Computed values

At the r2SCAN+rVV10 level, Cs$_3$S$_8$TlW$_2$ in P$\bar{3}$m1 shows a cesium 5p occupation number per atom of 6.0, an occupied Cs 5p band center relative to the valence band maximum of -7.40 eV, a thallium 6s occupation number per atom of 1.9, an occupied Tl 6s band center relative to the valence band maximum of -3.82 eV, a thallium 6p occupation number per atom of 1.0 and a tungsten 5d occupation number per atom of 4.6. At the r2SCAN+U level, M2-phase O$_2$V shows a vanadium 3d occupation number per atom of 2.9, an occupied V 3d band center relative to the valence band maximum of -3.46 eV, an oxygen 2p occupation number per atom of 4.9 and an occupied O 2p band center relative to the valence band maximum of -3.84 eV. According to r2SCAN+rVV10, C5H9Al3FN2O12P3 in P-1 has a nitrogen 2p occupation number per atom of 3.1, an occupied N 2p band center relative to the valence band maximum of -5.69 eV, a hydrogen 1s occupation number per atom of 0.7, an occupied H 1s band center relative to the valence band maximum of -5.55 eV, an aluminum 3p occupation number per atom of 0.7 and an occupied Al 3p band center relative to the valence band maximum of -4.96 eV. According to r2SCAN+rVV10, C$_{24}$H$_{28}$N$_4$O$_4$ in P$\bar{1}$ has a carbon 2p occupation number per atom of 2.8, an occupied C 2p band center relative to the valence band maximum of -5.18 eV, a hydrogen 1s occupation number per atom of 0.7, an occupied H 1s band center relative to the valence band maximum of -5.53 eV, an oxygen 2p occupation number per atom of 4.3 and an occupied O 2p band center relative to the valence band maximum of -3.95 eV.